Simulation summary

Formula, Space group, System, Functional, Remark, Result
cubic silicon carbide (SiC), #216, "Ga_Si substitutional defect at a 90° Shockley partial with C core, Burgers vector 1/6⟨112⟩, line along ⟨110⟩, glide plane (111), core structure: glide set, with the double-period reconstruction, one defect per 12.3 Å of line", r2SCAN meta-GGA, -, "distance from Ga to its nearest atom (at the core, charge -1) 2.01 Å; Löwdin charge of Ga (at the core, charge -1) 0.54 e; distance of its best site from the core's centre (charge -1) 3.6 Å; excess Voronoi volume of its best site in the clean core (charge -1) 6.6 %"
polar orthorhombic (Pca21) ZrO2 with N on 3.12% of the anion sites and F on 3.12% of the anion sites, -, "Zr32O60N2F2 cell at zero stress, coherent polarization reversal along the Pbcm pathway, O ions moving across the cation planes", DFT-LDA, the same calculation in r2SCAN+rVV10 missed its lab check; real films switch at far lower fields, intrinsic coercive field from the path's steepest slope (forward) 15.4 MV/cm; intrinsic coercive field from the path's steepest slope (backward) 14.8 MV/cm
amorphous-phase Ga2O3, -, "Ga atom (with a share of the trapped electrons; neighbours O at 1.91, 1.93 and 2.02 Å; nearest metal Ga at 2.40 Å; 1.63 Å from the defect) at an O vacancy holding one H (charge -1; as H on metal; the missing O was bonded to 3 Ga; nearest metals Ga at 1.6 Å, Ga at 1.9 Å, Ga at 2.1 Å, Ga at 3.2 Å and Ga at 3.4 Å)", r2SCAN meta-GGA, "not checked against measurements; a learned potential made the glass; metals trap two of the electrons; without the cell's charged background, about 0.2 eV higher per unit of positive charge; with the core hole its sign may differ", initial-state Ga 1s binding-energy shift (relative to its element's mean in the defect-free film) 0.06 eV; initial-state Ga 1s binding-energy shift (relative to the same atom without the defect) 0.10 eV
HfO2, Pca21, "Ti on Hf's site next to interstitial H, charge +2, spin 1/2, about C1 symmetry, nucleus: H with 1 O at 0.97 Å, 1 Ti at 2.33 Å and 1 Hf at 2.48 Å, part of the defect, 3.38 Å from the atom with the most spin", HSE06 hybrid DFT, the electron may be partly the host's own, principal ¹H hyperfine value (smallest in size) -1.25 MHz; principal ¹H hyperfine value (middle in size) -2.39 MHz; principal ¹H hyperfine value (largest in size) 3.25 MHz